DFT results

Within r2SCAN+rVV10, ZrO₂:(La,Mo) in the polar Pca2₁ phase, on 12.5% and 6.25% of cation sites respectively (fully relaxed Zr₂₆La₄Mo₂O₆₄ supercell, one special quasi-random structure) is found to have a Bader charge of La (average) of 2.16 e, a Bader charge of Zr (average) of 2.68 e, a Bader charge of Mo (average) of 2.83 e and a Bader charge of O (average) of -1.31 e.
Within r2SCAN+rVV10, orthorhombic Pbca (antipolar) HfO₂ doped with La at a 6.25% cation-site fraction and O-deficient through 1.56% compensating and 3.12% uncompensated O-site vacancies (fully relaxed Hf₃₀La₂O₆₁ supercell, one special quasi-random structure) is found to have a Bader charge of La (average) of 2.05 e, a Bader charge of Hf (average) of 2.64 e and a Bader charge of O (average) of -1.37 e.
lanthanum-doped ZrO₂ in the polar Pca2_1 phase, La on 6.25% of cation sites with compensating V_O on 1.56% of O sites (Zr₃₀La₂O₆₃ SQS supercell, one configuration, matched to the polar phase's (111) plane at -2% biaxial strain, own lowest-energy orientation) was studied in r2SCAN+rVV10, where its Bader charge of La (average) equals 2.14 e, its Bader charge of Zr (average) equals 2.68 e and its Bader charge of O (average) equals -1.34 e.